Q: What does rev-vdW-DF2 give for the reaction Mo((CH3)3CN)2(N(CH3)2)2* → Mo((CH3)3CN)2(CH3NCH2)(N(CH3)2)* + H* on Mo(321) precovered with 7.8 H per nm² (supercell area of 1.67 nm²) (remark: this method missed its lab check on clean surfaces' barriers; the clean surface's value is doubtful)?
A: The energy of the transition state less that on the clean surface, both relative to the gas is 0.77 eV.

Q: What does optB88-vdW//rev-vdW-DF2 give for the reaction H2* → 2 H* on Si-terminated TaSi2(10-12) precovered with 15.7 H per nm² (supercell area of 1.53 nm²) (remark: the same calculation in rev-vdW-DF2 missed its lab check on clean surfaces' barriers; the layer has a lower arrangement that the search missed; the surface itself rearranges; counts from the reactant's rearranged layer; the search may have missed a lower arrangement of the layer; DFT didn't follow the whole path; the clean surface's value is doubtful)?
A: The energy of the transition state less that on the clean surface, both relative to the gas is 0.46 eV.

Task: estimate the rev-vdW-DF2 result for the splitting of surface-bound HI into hydrogen and iodine adatoms on the (0001) face of ruthenium precovered with 6.9 chlorine atoms per square nanometer (supercell area of 1.02 nm²) (remark: this method missed its lab check on clean surfaces' barriers; the clean surface's value is doubtful).
Answer: energy of the transition state less that on the clean surface, both relative to the gas 0.67 eV

Q: What does r²SCAN+rVV10//rev-vdW-DF2 give for the elementary step SiH2Cl2* → SiHCl2* + H* on the Si termination of CoSi2(111) at 5.4 nm⁻² Co precoverage (supercell area of 1.12 nm²) (remark: the same calculation in rev-vdW-DF2 missed its lab check on clean surfaces' barriers; may include the slab's own magnetism; it binds differently on the clean surface; the clean surface's value is doubtful)?
A: The energy of the transition state less that on the clean surface, both relative to the gas is -2.34 eV.